PdIn (Pm-3m), averaged over orientations, single crystal with fully diffuse surfaces | RPBE + a Boltzmann size-effect model (remark: not checked against measurements; its bulk resistivity comes from a calculation that missed its lab check) | 295 K resistivity of a 5 nm-thick film 27.9 uOhm cm | 295 K resistivity of a 10 nm-thick film 23.3 uOhm cm | 295 K resistivity of a 20 nm-thick film 21.0 uOhm cm | 295 K resistivity of a 50 nm-thick film 19.7 uOhm cm
nickel copper antimonide (NiCuSb₂) (P3̄m1), averaged over orientations, single crystal with fully diffuse surfaces | PBEsol + a Boltzmann size-effect model (remark: not checked against measurements; its bulk resistivity comes from a calculation that missed its lab check) | 295 K resistivity of a 5 nm-thick film 19.9 uOhm cm | 295 K resistivity of a 10 nm-thick film 14.6 uOhm cm | 295 K resistivity of a 20 nm-thick film 11.8 uOhm cm | 295 K resistivity of a 50 nm-thick film 10.0 uOhm cm
B20 CoSi (P2₁3), (001) top surface, current along [100], single crystal with fully diffuse surfaces | r²SCAN + a Boltzmann size-effect model (remark: not checked against measurements; its bulk resistivity comes from a calculation that missed its lab check; leaves out conduction by topological surface states) | 295 K resistivity of a 5 nm-thick film 227 uOhm cm | 295 K resistivity of a 10 nm-thick film 162 uOhm cm | 295 K resistivity of a 20 nm-thick film 121 uOhm cm
Al₅W intermetallic (P6₃22), averaged over orientations, single crystal with fully diffuse surfaces | PBEsol + a Boltzmann size-effect model (remark: not checked against measurements; its bulk resistivity comes from a calculation that missed its lab check) | 295 K resistivity of a 5 nm-thick film 33.6 uOhm cm | 295 K resistivity of a 10 nm-thick film 23.3 uOhm cm | 295 K resistivity of a 20 nm-thick film 17.5 uOhm cm | 295 K resistivity of a 50 nm-thick film 13.8 uOhm cm